According to GGA-PBEsol, CaMgAu4In2 [R-3m] has an elastic constant C33 of 83.29 GPa, an elastic constant C44 of 17.31 GPa, a Poisson's ratio (Hill average) of 0.386, a longitudinal speed of sound in a polycrystal of 3.067 km/s, a transverse speed of sound in a polycrystal of 1.321 km/s and an elastic Debye temperature of 164.8 K.

At the GGA-PBEsol level, In3Ga5N4As4 [P3m1] shows an elastic constant C33 of 184.5 GPa, an elastic constant C44 of 30.56 GPa and a Poisson's ratio (Hill average) of 0.309.

At the GGA-PBEsol level, Sc3CuAl2 [P4/mmm] shows an elastic constant C33 of 103.7 GPa, an elastic constant C44 of 79.08 GPa, a Poisson's ratio (Hill average) of 0.272, a longitudinal speed of sound in a polycrystal of 6.188 km/s, a transverse speed of sound in a polycrystal of 3.463 km/s and an elastic Debye temperature of 436.7 K.

According to SOGGA11, ScAsO3 [R3m] has an elastic constant C33 of 70.21 GPa, an elastic constant C44 of 6.27 GPa, a Poisson's ratio (Hill average) of 0.373, a longitudinal speed of sound in a polycrystal of 5.036 km/s, a transverse speed of sound in a polycrystal of 2.268 km/s and an elastic Debye temperature of 302.6 K.

According to GGA-PBEsol, Y2Zn2Al [P4/mbm] has an elastic constant C33 of 104.1 GPa, an elastic constant C44 of 53.33 GPa, a Poisson's ratio (Hill average) of 0.280, a longitudinal speed of sound in a polycrystal of 4.760 km/s, a transverse speed of sound in a polycrystal of 2.631 km/s and an elastic Debye temperature of 316.7 K.

According to GGA-PBEsol, SrCaAu2Sn2 [P-3m1] has an elastic constant C33 of 69.96 GPa, an elastic constant C44 of 26.97 GPa, a Poisson's ratio (Hill average) of 0.249, a longitudinal speed of sound in a polycrystal of 3.487 km/s, a transverse speed of sound in a polycrystal of 2.016 km/s and an elastic Debye temperature of 228.8 K.

At the GGA-PBEsol level, Cs2CuBrCl6 [I4/mmm] shows an elastic constant C33 of 33.24 GPa, an elastic constant C44 of 4.52 GPa, a Poisson's ratio (Hill average) of 0.304, a longitudinal speed of sound in a polycrystal of 2.649 km/s, a transverse speed of sound in a polycrystal of 1.407 km/s and an elastic Debye temperature of 152.2 K.

According to r²SCAN, Pt2AgS3 [P-3m1] has an elastic constant C33 of 75.73 GPa, an elastic constant C44 of 13.11 GPa, a Poisson's ratio (Hill average) of 0.347, a longitudinal speed of sound in a polycrystal of 3.412 km/s, a transverse speed of sound in a polycrystal of 1.653 km/s and an elastic Debye temperature of 208.2 K.

At the r²SCAN level, Ti6CuGa2 [P-62m] shows an elastic constant C33 of 195.3 GPa, an elastic constant C44 of 84.32 GPa, a Poisson's ratio (Hill average) of 0.271, a longitudinal speed of sound in a polycrystal of 6.358 km/s, a transverse speed of sound in a polycrystal of 3.561 km/s and an elastic Debye temperature of 467.7 K.

At the HSE level, Y4ZnAl3 [P4/mmm] shows an elastic constant C33 of 79.38 GPa, an elastic constant C44 of 70.36 GPa and a Poisson's ratio (Hill average) of 0.254.

According to HSE, Rh3Ga2S2 [R-3m] has an elastic constant C33 of 190.3 GPa, an elastic constant C44 of 55.31 GPa, a highest zone-centre vibration of the computed cell of 457.2 cm⁻¹, a Poisson's ratio (Hill average) of 0.285, a longitudinal speed of sound in a polycrystal of 5.208 km/s and a transverse speed of sound in a polycrystal of 2.856 km/s.

According to GGA-PBEsol, Sc3CuZn3Si2 [P-62m] has an elastic constant C33 of 190.6 GPa, an elastic constant C44 of 99.70 GPa, a Poisson's ratio (Hill average) of 0.220, a longitudinal speed of sound in a polycrystal of 6.325 km/s, a transverse speed of sound in a polycrystal of 3.792 km/s and an elastic Debye temperature of 497.9 K.